First-principles data

reaction Ru(cymene)(chd)* → Ru(cyclo[C(CH(CH3)2)CHCHC(CH2)CHCH])(chd)* + H* on Ru(0001) precovered with 7.5 O per nm², 1.59 nm² cell, chd: 1,3-cyclohexadiene, cymene: p-cymene; optB88-vdW//rev-vdW-DF2 (remark: the same calculation in rev-vdW-DF2 missed its lab check on clean surfaces' barriers; includes a transfer of charge that depends on the cell, and is probably overstated); activation barrier from the adsorbed reactant 0.79 eV
bare Ge(100) in the p(2×2) buckled-dimer reconstruction, surface Ge atom (bonded to 3 Ge, and to Cl of the adsorbate; 0.6 Å below the adsorbate-free surface's top heavy atom) beside intact adsorbed AlCl3, coverage 0.78 per nm²; r2SCAN on r2SCAN+rVV10 geometries; Bader charge of Ge (ground state) 0.24 e; Bader charge of Ge (with the core hole, counting its charge) 0.01 e
rock salt ZnO with La on 8.33% of the cation sites and compensating vacancies on 4.17% of the cation sites, stress-free, one quasi-random Zn42La4O48 cell; r2SCAN+rVV10 (remark: not checked against measurements); lattice constant a 4.359 Å
the gas-phase ligand exchange Rh(EtCp)(chd) + Al(CH3)3 → Rh(CH3)(chd) + Al(EtCp)(CH3)2, chd: 1,3-cyclohexadiene; PBE0-D3(BJ)//ωB97X-D3(BJ) (remark: not checked against measurements); transition-state enthalpy at 298 K (relative to the separated reactants, singlet path, step 1 of 2) 51.1 kJ/mol
amorphous phase of In-Ga-Zn-O with 1:3:2 cation stoichiometry, Zn atom (bonded to 4 O at 1.92 to 2.15 Å), defect-free, quenched sample 6; HSE06 on r2SCAN geometries (remark: such values missed their lab check; a learned potential made the glass; the sign means little, as η is near 1); quadrupole coupling C_Q of ⁶⁷Zn -24.4 MHz
rutile TiO$_2$ with 1 O replaced by S in a supercell of 16 formula units, stress-free, space group Fmm2, the ideal rutile cell's axes a ≤ b; r2SCAN+rVV10 (remark: not checked against measurements; the rutile cell can't hold a distortion that may lower it); lattice constant a 4.639 Å; lattice constant b 4.639 Å; lattice constant c 2.965 Å; volume per formula unit 31.89 Å³; largest deviation of a cell angle from 90° 1.7 degrees
bare anatase TiO$_2$(101) slab, ordered monolayer of the thiol C11H25NS (R-SH → RS* + H*, R = 11-aminoundecyl, H* on a surface anion), 5.17 molecules per nm², 2 per cell; rev-vdW-DF2 (remark: protons moved, so the layer isn't quite the equation's product); number of gauche bonds in the tails 0 per cell; mean number of bonds to the surface 1 per molecule; mean bond length from the molecule's S to the surface's Ti 2.60 Å
dissociation of adsorbed CH$_3$OH into adsorbed CH$_2$OH and H on CO-precovered Mo(110) (7.1 CO per nm²), 1.12 nm² cell; harmonic transition-state theory on rev-vdW-DF2 (remark: this method missed its lab check on clean surfaces' barriers; any barrier to entering the layer is left out); log10 of the reaction probability per collision from the gas (300 °C, if the layer doesn't block it) -0.6
4H-silicon carbide (#186), complex of a vacancy on the Si sublattice and interstitial F (V$_\text{Si}$–F$_\text{i}$), on the quasi-cubic site of Si, net spin 1 μB at charge -2 and 0 μB at charge -3; HISS (remark: this method missed its lab check); transition level above valence band (-2/-3) 3.31 eV; transition level below conduction band (-2/-3) 0.37 eV
interstitial Si near the interface of HfO2/SiO2 on Si(001), 1.7 Å into the amorphous SiO2 from interface 2, the first interface of SiO2 with HfO2, bonded to 2 O at charge +2, bonded to 3 O + 1 Si at charge 0; DFT (r2SCAN) (remark: one site in one model; includes a wider rearrangement of the stack; the defect moves or rebonds away from this site; not converged with the cell's size; the same calculation in HSE06 missed its lab check); effective correlation energy U (charge +1) 0.33 eV
β-silicon nitride, complex of C on the Si site and Ge on the Si site (C$_\text{Si}$–Ge$_\text{Si}$), net spin 1 μB at charge +1 and 0 μB at charge 0, in a metastable form at charge 0; DD-r2SCAN (remark: from an extrapolated curve; such values missed their lab check); relaxation energy (charge +1, from the geometry of charge 0) 1.58 eV
rearranged model of amorphous Al$_2$O$_3$ with OH termination in which bromine replaces 0.9 OH groups per square nanometer, 1.11 nm² cell; HSE06//r2SCAN+rVV10 (remark: a rebuilt layer, which a real surface needn't reach; one patch of a glass that a learned potential made); shift of the vacuum level from the unmodified surface (against the potential deep in the slab) 0.72 eV
monoclinic hafnium oxide, complex of Sn on the Hf site and W on the Hf site (Sn$_\text{Hf}$–W$_\text{Hf}$), in its lowest form at each charge; DD-r2SCAN (remark: not checked against measurements); relaxation volume (charge 0) -2.5 Å³
hydroxylated (101) face of α-cristobalite SiO$_2$ with 4.9 OH nm⁻² present as single silanols, band of the antisymmetric deformation of CH3 bonded to Si (6 modes per cell) at the reacting site before the step O-SiMe3* + SiCl4 → O-SiCl3* + SiMe3Cl (earlier: SiMe3(NMe2) binds at O-H and loses NMe2 as HNMe2), 1.6 nm² cell; rev-vdW-DF2 (remark: such values missed their lab check in r2SCAN+rVV10); harmonic wavenumber (intensity-weighted mean) 1414 cm-1
Cd-site-doped CdTe (F-43m) with 4.5×10²⁰ Na atoms per cm³ (3.12% of that sublattice), periodic array of neutral dopants, at the undoped r2SCAN+rVV10 lattice, no spin-orbit coupling; LAK on r2SCAN geometries (remark: not checked against measurements); dopant scattering potential for holes (rms matrix element times cell volume, between states 0.48 Å⁻¹ apart and 0.18 eV from the band edge) 39 eV Å³
individual palladium adatom on the surface of monolayer 1T-ZrS$_2$; HSE06//r2SCAN+rVV10 (remark: the same calculation in r2SCAN+rVV10 missed its lab check on barriers); hopping diffusion barrier in the easiest direction 0.690 eV